DFT results

- zinc-blende magnesium selenide (F-43m): GW (G0W0 from r2SCAN) calculated widest gap near the Fermi level 4.208 eV, calculated gap between filled and empty levels 4.208 eV [lab value: band gap = 4.05 eV (zinc blende, 300 K)]
- tetragonal AlInSc2N4(110) (P4mm), 6.7 Å thick film: DFT (r2SCAN) calculated band gap 1.39 eV
- MgSc5Ir4 (P4/mmm), (101) surface, 12.3 Å film: PET-MAD-S 1.6 (machine-learned potential) surface energy 2.20 J/m2
- tetragonal CoZrGe(100) (P4/nmm), 7.6 Å thick film: WC density of states within about 0.2 eV of the Fermi level 0.762 states/eV per atom
- RbFeO6I (P312), neutral O interstitial, 27-atom cell: DFT (r2SCAN) largest shift of a host atom 0.050 Å
- tetragonal LaBa8(100) (I4/mmm), 6.3 Å thick film: vdW-DF3-opt2 density of states within about 0.2 eV of the Fermi level 2.400 states/eV per atom
- monoclinic HgMgS2(010) (Cm), 8.2 Å thick film: DFT (r2SCAN) ionization potential 6.35 eV
- HfZrTiPdNi3As4 (P1), P substituting for As (5-fold site), 1 in 12: hybrid DFT (HSE06) (remark: doubtful: it includes the strain energy of another functional's geometry) substitution energy -0.40 eV